PET-OMat-S+D3(BJ) (machine-learned potential) gives bromine(III) fluoride (No. 36) (under uniaxial strain of +3% in the [001] direction, other dimensions fixed) (remark: doubtful: it relaxed to a cell whose proportions differ from the given one's by over 8%) an energy relative to the unstrained cell of 1.408 meV/atom and a uniaxial stress, positive in tension of 0.905 GPa.

PBE predicts that pyrite-type tin(IV) oxide (remark: doubtful) has a hole mass (harmonic mean over directions) of 2.701 m_e.